Calculated properties

[r2SCAN meta-GGA] Si-I, selenium–sulfur defect pair (Se_{Si}–S_{Si}), defect charge of +2 (remark: such values missed their lab check; one k-point can split like atoms by about 0.3 eV; the frozen core may make Si's shifts 10 to 20% too large): initial-state Si 2p core-level binding-energy shift relative to the perfect crystal, averaged over 3 atoms 3.0 Å from the defect center = 1.39 eV, initial-state Si 2p core-level binding-energy shift relative to the perfect crystal, averaged over 3 atoms 3.2 Å from the defect center = 1.25 eV, initial-state Si 2p core-level binding-energy shift relative to the perfect crystal, averaged over 2 atoms 3.9 Å from the defect center = 0.66 eV, initial-state Si 2p core-level binding-energy shift relative to the perfect crystal, averaged over 2 atoms 4.0 Å from the defect center = 0.62 eV, initial-state Si 2p core-level binding-energy shift relative to the perfect crystal, averaged over 3 atoms 4.8 Å from the defect center = 0.44 eV, initial-state Si 2p core-level binding-energy shift relative to the perfect crystal, averaged over 3 atoms 5.1 Å from the defect center = 0.44 eV